orthorhombic GaHgAgSe3 [No. 20] was studied in r2SCAN+rVV10, where its ΔE_f equals -0.42 eV per atom.
Within HSE06+D3, monoclinic BS (boron monosulfide) [No. 12] is found to have a ΔE_f of -0.51 eV per atom.
Within r2SCAN+rVV10, cubic LiInSe2 (lithium indium diselenide) [No. 227] is found to have a ΔE_f of -0.99 eV per atom.
Within r2SCAN+rVV10, orthorhombic ZnSnN2 (zinc tin nitride) [No. 26] is found to have a ΔE_f of -0.15 eV per atom.
Within GGA-PBEsol, hexagonal ZnSc2B6 [No. 191] is found to have a ΔE_f of -0.51 eV per atom.
Within r²SCAN, orthorhombic Bi4AlGaCs4 [No. 62] is found to have a ΔE_f of -0.47 eV per atom.
Within r²SCAN, cubic AlCu3Li8Si4 [No. 215] is found to have a ΔE_f of -0.29 eV per atom.
monoclinic Nb9TaSc10O40 [No. 5] was studied in r²SCAN, where its ΔE_f equals -3.34 eV per atom.
Within HSE06+D3, alpha-BeCl2 [Ibam] is found to have a ΔE_f of -1.59 eV per atom. In the lab, it shows a formation enthalpy of -490.8 kJ/mol (orthorhombic, 298 K).
tetragonal Bi2Mg5Sb8 [No. 98] was studied in r2SCAN+rVV10, where its ΔE_f equals -0.21 eV per atom.
BaSb2B2O7 [R32] was studied in r2SCAN+rVV10, where its ΔE_f equals -2.32 eV per atom.
Lu3VO7 [C2/m] was studied in r²SCAN, where its ΔE_f equals -3.48 eV per atom.
orthorhombic ZnAg2Ba6 [No. 69] was studied in r2SCAN+rVV10, where its ΔE_f equals -0.15 eV per atom.
Within r²SCAN, orthorhombic IrLa2Si [No. 38] is found to have a ΔE_f of -0.83 eV per atom.
orthorhombic LuSe2 [No. 62] was studied in vdW-DF-cx, where its ΔE_f equals -1.34 eV per atom.
LaMg2NbN4 [Pmn21] was studied in r²SCAN, where its ΔE_f equals -1.30 eV per atom.